Computed values

crystal & symmetry & theory & remark & result \\
\hline
CdHgZnS$_3$ (cadmium mercury zinc sulfide) & Imm2, orthorhombic & TASK & - & hole mass (harmonic mean over directions) 0.401 m_e \\
CdZn$_2$SeTe$_2$ & P3m1, trigonal & DFT (r2SCAN) & - & hole mass (harmonic mean over directions) 0.245 m_e \\
KLiSnS$_2$ (potassium lithium tin sulfide) & C2/m, monoclinic & DFT (LDA) & doubtful & hole mass (harmonic mean over directions) 2.122 m_e \\
K$_5$AuO$_2$Se & P4/mmm, tetragonal & DFT-PBEsol & doubtful & hole mass (harmonic mean over directions) 2.048 m_e \\
NaZnCl$_3$ (sodium zinc chloride) & R$\bar{3}$, rhombohedral & DFT (r2SCAN) & doubtful & hole mass (harmonic mean over directions) 1.711 m_e \\
NaAgPtBr$_6$ (sodium silver platinum bromide) & P312, trigonal & r2SCAN+rVV10 & doubtful & hole mass (harmonic mean over directions) 1.411 m_e \\
Mo3S3SeTe2 & Cm & r2SCAN+D3(BJ) & - & hole mass (harmonic mean over directions) 0.987 m_e \\
Ba2Mg2P2O & I4/mmm & SCAN & - & hole mass (harmonic mean over directions) 0.695 m_e \\
MgPb$_2$S$_3$ (magnesium lead sulfide) & Immm, orthorhombic & DFT (r2SCAN) & doubtful & hole mass (harmonic mean over directions) 0.414 m_e \\
SnPtS$_4$ (tin platinum sulfide) & Imma, orthorhombic & DFT (LDA) & - & hole mass (harmonic mean over directions) 0.592 m_e \\
SrAg2S2 & P-3m1 & DFT-PBEsol & - & hole mass (harmonic mean over directions) 0.313 m_e; shear modulus (Hill average) 26.55 GPa; Young's modulus (Hill average) 70.23 GPa; elastic constant C11 108.6 GPa; elastic constant C12 47.61 GPa \\
NaMgAsO$_4$ & I$\bar{4}$, tetragonal & DFT (r2SCAN) & doubtful & hole mass (harmonic mean over directions) 6.056 m_e \\
LuYO$_4$ (lutetium yttrium oxide) & Cm, monoclinic & vdW-DF-cx & doubtful & hole mass (harmonic mean over directions) 2.101 m_e \\
AgCuCdGeSeS3 & P1 & r2SCAN+rVV10 & - & hole mass (harmonic mean over directions) 0.366 m_e; energy of mixing from AgCuCdGeSe4 and AgCuCdGeS4 in the I-4 structure 1.886 meV/atom \\
Mg4STe3 & P3m1 & DFT-PBEsol & - & hole mass (harmonic mean over directions) 0.510 m_e; shear modulus (Hill average) 11.81 GPa; Young's modulus (Hill average) 32.18 GPa; elastic constant C11 55.94 GPa; elastic constant C12 31.92 GPa \\
Li$_2$TeI$_3$Br$_3$ & Cm, monoclinic & optB88-vdW & - & hole mass (harmonic mean over directions) 0.981 m_e; shear modulus (Hill average) 7.24 GPa; Young's modulus (Hill average) 18.55 GPa; highest zone-centre vibration of the computed cell 275.5 cm⁻¹; energy of mixing from Li2TeI6 and Li2TeBr6 in the P-31m structure 3.373 meV/atom; Poisson's ratio (Hill average) 0.281 \\
Ba$_2$Ca$_2$Ag$_4$AsP$_3$ & Cm, monoclinic & HISS+SOC & - & hole mass (harmonic mean over directions) 0.140 m_e; energy of mixing from BaCaAg2As2 and BaCaAg2P2 in the P-3m1 structure 2.260 meV/atom \\
MgCdZn$_2$Te$_4$ (magnesium cadmium zinc telluride) & I$\bar{4}$2m, tetragonal & DFT (r2SCAN) & - & hole mass (harmonic mean over directions) 0.301 m_e \\
In$_2$AlGaS$_4$ (indium aluminum gallium sulfide) & P1, triclinic & BEEF-vdW & - & hole mass (harmonic mean over directions) 0.508 m_e \\
BeHgGeTe$_4$ & I$\bar{4}$, tetragonal & DFT (r2SCAN) & - & hole mass (harmonic mean over directions) 0.179 m_e \\
SrPbS$_2$O$_8$ & P$\bar{3}$m1, trigonal & r2SCAN+rVV10 & - & hole mass (harmonic mean over directions) 1.447 m_e \\
Cs$_2$KInCl$_4$ (cesium potassium indium chloride) & P2/m, monoclinic & DFT (r2SCAN) & doubtful & hole mass (harmonic mean over directions) 1.498 m_e \\
RbNa$_2$CuS$_2$ (rubidium sodium copper sulfide) & I4/mmm, tetragonal & mBJ & doubtful & hole mass (harmonic mean over directions) 2.634 m_e \\
RbCs$_2$P (rubidium cesium phosphide) & Fm$\bar{3}$m, cubic & DFT (r2SCAN) & - & hole mass (harmonic mean over directions) 0.979 m_e \\
ZrSnBr$_8$ (zirconium tin bromide) & P2, monoclinic & r2SCAN+D3(BJ)-ATM & doubtful & hole mass (harmonic mean over directions) 1.531 m_e \\
CdAg2ZrS4 & I-4 & OFR2 & - & hole mass (harmonic mean over directions) 1.102 m_e \\
LiTiNO & Pmmn, orthorhombic & SCAN+rVV10 & doubtful: the cell isn't fully relaxed & hole mass (harmonic mean over directions) 0.372 m_e \\
K$_2$H$_2$Se & C2/c, monoclinic & DFT (r2SCAN) & doubtful: this method may have relaxed the cell to another structure than the given one & hole mass (harmonic mean over directions) 4.333 m_e \\
Mg$_3$In$_2$O$_6$ (magnesium indium oxide) & R3m, rhombohedral & DFT-PBEsol & doubtful & hole mass (harmonic mean over directions) 2.423 m_e \\
YAuO$_2$ (yttrium gold oxide) & R$\bar{3}$m, rhombohedral & EV93 & doubtful & hole mass (harmonic mean over directions) 0.624 m_e \\
Ga$_3$AlAs$_3$Sb & Amm2, orthorhombic & DFT (r2SCAN) & - & hole mass (harmonic mean over directions) 0.130 m_e \\
Na$_2$SrPbI$_6$ (sodium strontium lead iodide) & R3, rhombohedral & DFT-PBEsol & - & hole mass (harmonic mean over directions) 1.619 m_e; shear modulus (Hill average) 5.02 GPa; Young's modulus (Hill average) 13.61 GPa; elastic constant C11 21.12 GPa; elastic constant C12 12.31 GPa \\